a single Ir adatom on Cu(111) under 1.5% of biaxial tension; r2SCAN+rVV10 (remark: functionals disagree on its spin); distance to the nearest Cu atom (at the easiest hop's saddle): 2.36 Å; height above the clean surface's outermost atom (at the easiest hop's saddle): 1.76 Å; Bader charge (at the easiest hop's saddle): -0.38 e; magnitude of its Hirshfeld spin moment (at the easiest hop's saddle): 1.31 μB